Compound & Space group & Case & Method & Remark & Result \\
\hline
Cu$_2$GaAlSe$_4$ & I$\bar{4}$ & - & r2SCAN+rVV10 & - & volume 21.4 Å³/atom \\
TeSO4 & Cc & - & r2SCAN+rVV10 & - & shear modulus 22 GPa; Young's modulus 54 GPa \\
Cu$_2$CdSiSe$_2$S$_2$ & C2 & - & strained cells' levels (r2SCAN, without spin-orbit coupling) & - & electrons' deformation potential 6.0 eV \\
tetragonal LiMnO$_2$ & - & - & r2SCAN & - & bulk modulus 113 GPa \\
Gd$_3$GaO & Pm$\bar{3}$m & - & Boltzmann equation in r2SCAN & without scattering by electrons or spins; metallic, and in good metals electrons carry most of the heat; the lattice part leaves out scattering by electrons, so may be too high & ratio of the best direction's lattice thermal conductivity to the worst's at 300 K by the Boltzmann equation in r2SCAN 1.00; lattice thermal conductivity in r2SCAN at 300 K in the worst direction 4.01 W/(m K); mean lattice thermal conductivity at 300 K by the Boltzmann equation in r2SCAN 4.01 W/(m K) \\
BaAg$_2$GeS$_4$ & I$\bar{4}$2m & - & HSE06 & - & electronic permittivity 5.52; lowest optical vibration at Γ 17 cm⁻¹; highest vibration at Γ, with the longitudinal shift 419 cm⁻¹ \\
Ag$_2$HgGeTe$_4$ & I$\bar{4}$2m & - & HSE06 & without spin-orbit coupling & computed band gap 0.23 eV \\
As$_2$Te$_2$Se & R$\bar{3}$m & temperature: 900, bands: hse06, carriers: holes, doping: 19 & strained cells' stresses (r2SCAN+D4) & - & longitudinal modulus, as AMSET was given it 62 GPa \\
Mg3TcN4 & Pmn21 & - & r2SCAN & - & root-mean-square Fermi velocity 0.64 10⁵ m/s; plasma frequency along a 0.31 eV; plasma frequency along b 0.43 eV; plasma frequency along c 0.61 eV \\
Cu$_2$MgSiSe$_4$ & Pmn2$_1$ & - & strained cells' levels (r2SCAN, without spin-orbit coupling) & - & holes' deformation potential 1.0 eV \\
CsSrBr$_3$ & Pnma & carriers: electrons & PBEsol, with HSE06's band energies & - & electron mobility from full matrix elements, along the best axis 26 cm²/(V s); weighted electron mobility, the mobility times the density-of-states mass to the power 3/2 5 cm²/(V s); momentum relaxation time of electrons 5 fs; size of the Seebeck coefficient with 10¹⁸ electrons per cm³, by that model 370 μV/K; acoustic phonons' share of the electrons' resistance, to the nearest 5% 0.00 %; electrons' density-of-states mass on HSE06's bands 0.35 mₑ \\
MgSnO$_3$ & R3c & - & an optimally tuned hybrid (PBE-based, with a spin-orbit correction) & - & computed excess of the least direct gap over the band gap, by the optimally tuned hybrid 0.11 eV \\